| compound | space group | method | result |
|---|---|---|---|
| CsK2VSe4 | I-42m | r²SCAN+rVV10 | ⟨V_Bader⟩(Cs) 41.9 Å^3; ⟨V_Bader⟩(K) 23.5 Å^3; ⟨V_Bader⟩(V) 11.0 Å^3; ⟨V_Bader⟩(Se) 45.7 Å^3 |
| Li4ZrTiO6 | C2 | r²SCAN shifted to the HSE06 gap | refractive index n for 589 nm light polarised normal to (001) 1.95; refractive index at 589 nm for light polarized along b 2.04; index of refraction along a at a wavelength of 589 nm 2.05 |
| Ca8PdN4 | F-43m | DFT (r2SCAN) | Pd-site Vzz 0.00 ×10²¹ V/m²; N-site Vzz -0.71 ×10²¹ V/m²; nitrogen electric field gradient (EFG) asymmetry parameter 0.00; magnitude of e²qQ/h at the N site 0.351 MHz; frequency of the uppermost N NQR line 0.263 MHz |
| Ga2(SeO3)3 | P63/m | hybrid DFT (HSE06) | calculated band-gap energy 5.67 eV |